DFT results

Compound & Space group & System & Method & Remark & Result & observed \\
\hline
Ti3Nb2WN6 & Cmmm & - & r²SCAN & - & electronic density of states near the Fermi level (within about 0.4 eV) 0.476 states/eV per atom & - \\
ordered W0.5Mo0.5Se0.75Te1.25 & Pm, monoclinic & - & r2SCAN+rVV10 & - & electronic density of states near the Fermi level (within about 0.4 eV) 0.260 states/eV per atom & - \\
TaWN2 & Pmm2, orthorhombic & Pmm2 chemical order, 33% hetero-pairs & optB86b-vdW & - & electronic density of states near the Fermi level (within about 0.4 eV) 0.378 states/eV per atom & - \\
NbW4GeSi9 & I4mm, tetragonal & - & GGA-PBE & - & electronic density of states near the Fermi level (within about 0.4 eV) 0.205 states/eV per atom & - \\
ordered Zr0.5Ti0.5N & P2/m, monoclinic & +2.4% strain applied along the [001] axis & r²SCAN & - & electronic density of states near the Fermi level (within about 0.4 eV) 0.383 states/eV per atom; E_strain 7.264 meV per atom; uniaxial stress (tension positive) 9.071 GPa & - \\
TaW2MoS8 & P-6m2 & +1% biaxial strain in the (0001) plane & DFT-LDA & - & electronic density of states near the Fermi level (within about 0.4 eV) 0.176 states/eV per atom & - \\
MnPt & P4/mmm, tetragonal & biaxially strained by +3% in the (001) plane & GGA-PBE & doubtful: the run may have ended in a false, metastable or unconverged electronic or spin state & electronic density of states near the Fermi level (within about 0.4 eV) 0.408 states/eV per atom; largest atomic spin magnetic moment 4.147 Bohr magnetons; E_strain 12.48 meV per atom; ⟨σ_∥⟩ (tension positive) 4.270 GPa & unstrained MnPt (P4/mmm): ordered moment = 4.3 μB (for Mn, atomically ordered) \\
MnFe2Ni9 & Cmmm, orthorhombic & at 3 GPa & DFT-LDA & - & electronic density of states near the Fermi level (within about 0.4 eV) 0.967 states/eV per atom; degree of spin polarisation around E_F -21.68 %; largest atomic spin magnetic moment 2.971 Bohr magnetons & - \\
Sn3VS8 & Pmm2, orthorhombic & - & PBE+D3(BJ) & - & electronic density of states near the Fermi level (within about 0.4 eV) 0.362 states/eV per atom; degree of spin polarisation around E_F 5.35 %; largest atomic spin magnetic moment 0.776 Bohr magnetons & - \\
Co3Fe & P4/mmm, tetragonal & - & GGA-PBE & not the ground state & electronic density of states near the Fermi level (within about 0.4 eV) 1.573 states/eV per atom; degree of spin polarisation around E_F -22.19 %; largest atomic spin magnetic moment 2.650 Bohr magnetons & - \\
CoGa3 & P42/mnm & +1% uniaxial strain along [100] & GGA-PBE & - & electronic density of states near the Fermi level (within about 0.4 eV) 0.392 states/eV per atom; E_strain 0.798 meV per atom; uniaxial stress (tension positive) 1.602 GPa & - \\
NbWTi2O8 & Pm, monoclinic & - & GGA-PBEsol & - & electronic density of states near the Fermi level (within about 0.4 eV) 0.425 states/eV per atom & - \\
MoReS2Te2 & Imm2 & +2% biaxial strain in the (010) plane & GGA-PBE & - & electronic density of states near the Fermi level (within about 0.4 eV) 0.418 states/eV per atom & - \\
Nb3TaO8 & C222 & +2.25% shear strain between [100] and [001] & GGA-PBE & - & electronic density of states near the Fermi level (within about 0.4 eV) 0.193 states/eV per atom & - \\
Sn5CdO6 & P4mm, tetragonal & in the Sn5ZnO6 lattice & PBE+D3(BJ) & - & electronic density of states near the Fermi level (within about 0.4 eV) 0.151 states/eV per atom & - \\
Mo7RuN8 & P-3m1, trigonal & - & GGA-PBE & - & electronic density of states near the Fermi level (within about 0.4 eV) 0.485 states/eV per atom & - \\
WHfS2Se2 & Pm & on the lattice of WMoS2Se2 & r2SCAN+rVV10 & - & electronic density of states near the Fermi level (within about 0.4 eV) 0.458 states/eV per atom & - \\
MnFeAs & P4/nmm & - & GGA-PBE & - & electronic density of states near the Fermi level (within about 0.4 eV) 0.758 states/eV per atom; largest atomic spin magnetic moment 3.040 Bohr magnetons & ordered moment = 3.6 μB (Cu2Sb type, for Mn, M(II) site, mainly Mn) \\
Ta7Fe6 & R-3m & +1.6% biaxial strain in the (0001) plane & GGA-PBEsol & - & electronic density of states near the Fermi level (within about 0.4 eV) 1.126 states/eV per atom; degree of spin polarisation around E_F -14.32 %; largest atomic spin magnetic moment 1.082 Bohr magnetons; E_strain 8.805 meV per atom; ⟨σ_∥⟩ (tension positive) 5.837 GPa & - \\
Li2Ni3NbO8 & P63mc & -3% biaxial strain in the (0001) plane & GGA-PBE & doubtful: the average over energy may be far from the value at the Fermi level itself, and can even change the other way & electronic density of states near the Fermi level (within about 0.4 eV) 0.366 states/eV per atom; degree of spin polarisation around E_F 84.12 % & - \\
B6Al2P7As & P3m1, trigonal & - & GGA-PBEsol & - & electronic density of states near the Fermi level (within about 0.4 eV) 0.221 states/eV per atom & - \\
Co3NiSi8 & Cmmm & -4.5% biaxial strain in the (001) plane & RPBE & - & electronic density of states near the Fermi level (within about 0.4 eV) 0.252 states/eV per atom & - \\
TaNb2WO8 & P-1, triclinic & -1% strain applied along the [010] axis & r²SCAN & - & electronic density of states near the Fermi level (within about 0.4 eV) 0.410 states/eV per atom; E_strain 1.058 meV per atom; uniaxial stress (tension positive) -3.274 GPa & - \\
ordered MoGe0.5Si1.5 & Aem2, orthorhombic & - & r²SCAN & - & electronic density of states near the Fermi level (within about 0.4 eV) 0.104 states/eV per atom & - \\
Ti2TaCo3 & Cm & -0.8% uniaxial strain along [001] & GGA-PBEsol & - & electronic density of states near the Fermi level (within about 0.4 eV) 0.991 states/eV per atom; E_strain 0.282 meV per atom; uniaxial stress (tension positive) -0.815 GPa & - \\
WMo5Cr2N8 & Cm & - & r²SCAN & - & electronic density of states near the Fermi level (within about 0.4 eV) 0.425 states/eV per atom & - \\
orthorhombic NiGe & - & - & GGA-PBEsol & - & electronic density of states near the Fermi level (within about 0.4 eV) 0.310 states/eV per atom & - \\
MnFe2Si & R-3m, rhombohedral & biaxially strained by -1% in the (11-20) plane & GGA-PBE & doubtful & electronic density of states near the Fermi level (within about 0.4 eV) 0.732 states/eV per atom; largest atomic spin magnetic moment 2.526 Bohr magnetons; E_strain 3.333 meV per atom; ⟨σ_∥⟩ (tension positive) -4.894 GPa & - \\
RbNi4In6 & P-6m2, hexagonal & - & SCAN & - & electronic density of states near the Fermi level (within about 0.4 eV) 0.468 states/eV per atom & - \\
Ti2NbCo8Cu & Pmm2, orthorhombic & biaxially strained by +1% in the (001) plane & GGA-PBEsol & - & electronic density of states near the Fermi level (within about 0.4 eV) 1.366 states/eV per atom; E_strain 2.585 meV per atom; ⟨σ_∥⟩ (tension positive) 3.585 GPa & - \\
TaPt2Si3 & Pmc21 & - & optB88-vdW & - & electronic density of states near the Fermi level (within about 0.4 eV) 0.291 states/eV per atom & - \\
Fe3PtNi8 & Pmmm, orthorhombic & biaxially strained by +3% in the (100) plane & GGA-PBEsol & - & electronic density of states near the Fermi level (within about 0.4 eV) 0.941 states/eV per atom; degree of spin polarisation around E_F -55.15 %; largest atomic spin magnetic moment 2.915 Bohr magnetons; ⟨σ_∥⟩ (tension positive) 6.910 GPa & - \\